{"compound": "Pt₃Sn(111) bonded to molybdenum diboride (011̄2)", "method": "r2SCAN+rVV10", "ideal work of separation [J/m2]": 3.51, "work of adhesion (limited to the metal's work of cohesion) [J/m2]": 3.42, "θ_c [°]": 0, "metal–substrate distance [Å]": 1.77}